DFT results

Calculations on RuF5* + H* → RuF4* + HF* on Ru/Si-terminated CsCl-type RuSi(110) with RPBE//rev-vdW-DF2 (remark: this method puts whole depositions too far uphill) yield a surface reaction energy ΔE, each adsorbate in its own cell of 0.31 eV. With ωB97M-V//r2SCAN+rVV10 with a CCSD(T) cluster correction, we obtain for the reaction H* + H* → H2(g) (recombinative desorption; both atoms leave one Si atom) with both atoms from the first of two neighbouring top atoms that aren't dimerised (SiH-H and SiH-H) on Si(001)-(2×1):H at an in-plane strain of −1.5% (2.29 nm² slab cell) (remark: not checked against measurements) a reaction energy with products at infinite separation of 1.86 eV, a reaction energy to the adsorbed products, before desorption of 1.80 eV and an energy required to desorb the gaseous product of 0.06 eV. Calculations on the reaction MoCl4* → MoCl3* + Cl* (further dissociation; following MoCl5 → MoCl4* + Cl*; the grafted Mo is bonded to four Mo of the surface) on bare Mo(110) facet (1.12 nm² slab cell) with RPBE//r2SCAN+rVV10 (remark: not checked against measurements; other bonds change too) yield a reaction energy of -0.44 eV. With optB88-vdW//rev-vdW-DF2, we obtain for the reaction SiCl3N(CH3)2* → SiCl2N(CH3)2* + Cl* on Co/Si-terminated CoSi2(110) (remark: not checked against measurements) a surface reaction energy ΔE, each adsorbate in its own cell of -0.88 eV.